Simulation summary

Compound; Symmetry; System; Functional; Remark; Result
rutile TiO2; P42/mnm; interstitial C, in the growth that favours it most, with chemical potentials relative to the elements of 0 eV for C; r2SCAN with HSE06 band edges; "a lower state may be missing; not checked against measurements"; "defect formation energy at the valence band maximum (q = +4) -7.69 eV; defect formation energy E^f for a mid-gap Fermi level -0.93 eV"
CH3C* → CH2C* + H* on Al/Co-terminated CoAl(110); -; -; RPBE//rev-vdW-DF2; not checked against measurements; reaction energy with each species adsorbed separately -0.02 eV
a free-standing (001) film of 2 cation layers cut from monoclinic (P21/c) HfO2; -; bare; r2SCAN+rVV10; "not checked against measurements; it may have no barrier to the lower form; only metastable; the k-mesh can miss a band edge"; "depth of the bulk conduction band minimum below the higher of the two surface vacuum levels 2.88 eV; depth of the bulk conduction band minimum below vacuum on the lower-vacuum-level side 2.86 eV"
rutile TiO2 with 2 La for Ti and 2 F for O in 8 formula units; -; lowest arrangement found, stress-free, space group P1, the ideal rutile cell's axes a ≤ b, single domain at 0 K and fixed strain; GGA-PBEsol; "the same calculation in r2SCAN+rVV10 missed its lab check; the rutile cell is partly reconstructed; undoped rutile TiO2 comes out much too soft"; "isotropic average of the static dielectric tensor 34.6; static relative permittivity along the a axis 29.2; b-axis static dielectric constant 28.3; static relative permittivity along the c axis 46.3"